With HSE06 on r²SCAN geometries, we obtain for an O atom (bonded to 1 In and 2 Ga; 3.58 Å from the defect) at interstitial H (charge +1; as a hydroxyl; nearest metals Ga at 2.4 Å, Ga at 2.7 Å, Ga at 2.7 Å, Ga at 3.4 Å and In at 3.5 Å) in amorphous indium gallium zinc oxide with an atomic ratio of In:Ga:Zn = 2:3:1 (remark: such values missed their lab check; a learned potential made the glass) a ¹⁷O NMR quadrupolar coupling parameter C_Q of 5.27 MHz.

Calculations on an O atom (bonded to 3 Ga; 2.55 Å from the defect) at an O vacancy (charge +2; the missing O was bonded to 3 Ga; nearest metals Ga at 2.2 Å, Ga at 2.6 Å, Ga at 2.9 Å, Ga at 3.1 Å and Ga at 3.1 Å) in non-crystalline In-Ga oxide of metal composition In:Ga = 1:5 with HSE06 on r²SCAN geometries (remark: such values missed their lab check; a learned potential made the glass) yield a ¹⁷O NMR quadrupolar coupling parameter C_Q of 6.91 MHz.

Calculations on an O atom (bonded to 3 In at 2.03 to 2.12 Å) in non-crystalline In-Ga oxide of metal composition In:Ga = 2:1 (pristine, quenched model 4) with HSE06 on r²SCAN geometries (remark: such values missed their lab check; a learned potential made the glass) yield a ¹⁷O NMR quadrupolar coupling parameter C_Q of 5.73 MHz.